Compound; Symmetry; System; lab value; Method; Remark; Result
(110)-oriented Fe₂CoMn surface; P4/mmm, tetragonal; 7.8 Å thin film; -; DFT (PBEsol); -; "D(EF) 1.206 states/eV per atom; near-EF spin polarization 20.30 %; largest single-site spin moment (m_max) 2.669 μB"
ordered Ni₃Ge₀.₅Si₀.₅; P4/mmm, tetragonal; -; -; DFT (PBE); -; "unit-cell parameter a 3.543 Å; cell parameter along the c axis 7.085 Å; mass density 8.454 g/cm3; mean NN distance 2.479 Å; average distance d_avg from Ge to the 12 nearest atoms 2.529 Å"
ordered In₀.₅Al₀.₅As₀.₅P₀.₅; P3m1, trigonal; neutral P-on-Al antisite defect (P_Al), 36-atom simulation cell; -; HSE06@PBE; -; "theoretical largest energy gap near the Fermi level 0.718 eV; theoretical energy of the lowest unoccupied state relative to the highest occupied state 0.718 eV"
(100)-oriented Ga₃As₂P surface; I4̄m2, tetragonal; 8.0 Å thin film; -; PBE0@PBE; -; ionization energy 5.82 eV
Sb₂Te₃; R3̄m, rhombohedral; 2D form, thickness of 3 layers; -; hybrid DFT (HSE06); -; electron affinity χ 4.29 eV
RuIr₃Ni₂Si₃; P3m1, trigonal; Ag atom occupying an Ir lattice site (Ag_Ir) (next to 3 Ni, 1 Ru and 6 Si), substituted fraction x = 1/12; -; DFT-LDA; doubtful: it includes the strain energy of another functional's geometry; ΔE_sub 1.60 eV
CsLaS₂; R3̄m, rhombohedral; Cd atom occupying a La lattice site (Cd_La), substituted fraction x = 1/7; -; DFT (PBE); -; "theoretical largest energy gap near the Fermi level 2.310 eV; theoretical energy of the lowest unoccupied state relative to the highest occupied state 0.000 eV"
ordered TiCoSb₀.₂₅As₀.₇₅; P4̄3m, cubic; Sc atom occupying a Ti lattice site (Sc_Ti) (site 1 of 2), substituted fraction x = 1/8; -; DFT (r2SCAN); -; "unit-cell parameter a 5.670 Å; mean dopant-site bond length (CN = 4) 2.544 Å; relative variation of the volume per atom 1.445 %"
Zn₂ScInAl₂O₈; C2/m, monoclinic; -; -; MACE-MPA-0+D3(BJ) (machine-learned potential); -; "transverse acoustic velocity vT in polycrystalline form 3.883 km s⁻¹; Debye characteristic temperature from elastic data 579.9 K"
ordered AlP₀.₇₅As₀.₂₅; P4̄m2, tetragonal; Ge atom occupying a P lattice site (Ge_P) (site 2 of 2), biaxial ε∥ = +1.5% on (001), doping level 1/12; -; BLYP; doubtful: it includes the strain energy of another functional's geometry; ΔE_sub 2.26 eV
ordered In₀.₆Ga₀.₄P₀.₆As₀.₄; Cm, monoclinic; neutral In vacancy defect (Vac_In) (next to 4 P), 30-atom simulation cell; -; LAK; -; "M_tot per cell 1 μB; largest single-site spin moment (m_max) 0.333 μB"
CrSiTe₃; R3̄, rhombohedral; -; -; DFT (PBE); doubtful: it includes the strain energy of another functional's geometry; ΔHf -0.18 eV/atom
BaCuRuAs2; I-4m2; -; -; MACE-MPA-0 (machine-learned potential); -; lowest optical-branch frequency at the BZ center (negative for an imaginary mode) 66.74 1/cm
BaHCl; -; film, in (100) orientation,, ca. 9 Å thick, outermost barium exchanged for lead; -; DFT (PBEsol); -; electron affinity χ 2.86 eV
BiSb3Se2Te4; Pm; -; -; PBE+D3(BJ); -; volume 30.1 Å³ per atom
InGaSeTe; R3m; -; -; MACE-MPA-0+D3(BJ) (machine-learned potential); without LO-TO splitting; highest-frequency Γ mode without LO–TO splitting 241 1/cm
(110)-oriented ordered Hf₀.₅Ti₀.₅Si₂ surface; F222, orthorhombic; 8.5 Å thin film; -; DFT (PBE); -; DOS within ~0.2 eV of EF 0.615 states/eV per atom
orthorhombic SiS2; Ibam; neutral S vacancy, 36-atom cell; -; HSE06@PBE; -; "theoretical largest energy gap near the Fermi level 3.760 eV; theoretical energy of the lowest unoccupied state relative to the highest occupied state 3.760 eV"
(100)-oriented Ba₂CaB₂O₆ surface; C2/m, monoclinic; 4.2 Å thin film; -; PBE+D3(BJ); -; theoretical bandgap energy 2.53 eV
GeSb2Te4; R3m; -; GeSb2Te4 (layered tetradymite-like, R-3m): formation enthalpy = -79.14 kJ/mol (298 K, silver-saturated, extrapolated from 455-505 K, EMF of galvanic cells); vdW-DF2; doubtful: it includes the strain energy of another functional's geometry; ΔHf 0.00 eV/atom
Na₃HF₂; C2/m, monoclinic; -; -; SevenNet-l3i5 (machine-learned potential); -; volume 13.1 Å³ per atom
(110)-oriented half-Heusler NbFeSb surface; -; 6.2 Å thin film; -; DFT (PBEsol); -; E_surf 2.23 J m⁻²
LuSc₃Ga₂Al₂O₁₂; R3, rhombohedral; -; -; SevenNet-0 (machine-learned potential); -; volume 10.7 Å³ per atom
Li3As; Fm-3m; (110) surface, 15.2 Å film; -; DFT-LDA; -; theoretical lowest direct band-gap energy E_dir 1.105 eV
Ti₂CN; R3̄m, rhombohedral; Zr atom occupying a Ti lattice site (Zr_Ti), doped with 7.14% zirconium; -; DFT (PBE); -; "unit-cell parameter a 3.053 Å; cell parameter along the c axis 15.01 Å; mean dopant-site bond length (CN = 6) 2.223 Å; relative variation of the volume per atom 2.210 %"
ordered Y₃In₀.₅Al₀.₅N₄; C2/m, monoclinic; neutral Li interstitial (Liᵢ), pure-element reservoirs, 32-atom supercell; -; DFT (PBEsol); -; formation energy E_f 2.55 eV
ordered TiSi₀.₅Ge₀.₅; C2/m, monoclinic; neutral Ge vacancy defect (Vac_Ge), (001) biaxial strain ε = +2.4% (indexed on the ordered crystal's axes), 36 atoms per cell, elemental reference states; -; WC; doubtful: it includes the strain energy of another functional's geometry; formation energy E_f 1.67 eV
ordered Mg₀.₂₅Cd₀.₂₅Zn₀.₅Se₀.₂₅Te₀.₇₅; Pm, monoclinic; -; -; DFT (PBE); -; bulk modulus B0 41 GPa
2H-WTe₂; -; -; -; DFT-LDA; -; effective mass of electrons 0.44 m₀
Al₅InN₆; P31m, trigonal; -; -; HSE06@PBE; -; theoretical bandgap energy 4.18 eV
ZnCl2; I-42d; (110) surface, 7.8 Å film; -; PBE+D3; -; electron affinity χ 3.78 eV
Ag; -; film, in (111) orientation,, thickness ≈ 7 Å; -; DFT (PBE); -; WF 4.50 eV